DFT results

GGA-PBEsol gives Ge7SSe5Te (R3m, rhombohedral) a heat of formation of -0.2 eV atom⁻¹.
HISS gives Ta2W2Ir (I4/mmm, tetragonal) (remark: without LO-TO splitting) a maximum zone-center phonon frequency (no LO-TO splitting) of 219 cm-1.